DFT results

LDA gives Ti2Co3Ir in R-3m, #166 (remark: doubtful: it includes the strain energy of another functional's geometry) a formation energy referenced to the Fd-3m phases of TiCo2 and TiIr2 of -103.5 meV atom⁻¹.

MACE-MPA-0 (machine-learned potential) predicts that Ti2CoIr3 in R-3m, #166 (remark: doubtful: the cell and its end members may not have kept one structure) has a formation energy referenced to the Fd-3m phases of TiCo2 and TiIr2 of -86.02 meV atom⁻¹.

r2SCAN gives TiCoIr in Imma (remark: doubtful: the cell and its end members may not have kept one structure) a formation energy referenced to the Fd-3m phases of TiCo2 and TiIr2 of -59.08 meV atom⁻¹.